Formula & Symmetry & Case & Method & Theoretical gap between filled and empty levels [eV] \\
\hline
In$_{2}$PAs & R3, #146 & germanium substituting for arsenic (site 1 of 2), 1 of 8 replaced & GGA-PBEsol & 0.000 \\